First-principles data

O-site C with added H close to the a-SiO₂/a-InGaZnO₄ interface, 4.0 angstroms inside the InGaZnO₄ (amorphous) from interface 1 by TASK (remark: one site in one model; the glass itself may hold the carrier; the passivant doesn't stay bonded at the defect; includes a wider rearrangement of the stack; an unsure charge correction; its depth differs with its charge; the same calculation in HSE06 missed its lab check) => (+7/+5) charge transition level above the a-InGaZnO₄ VBM 1.53 eV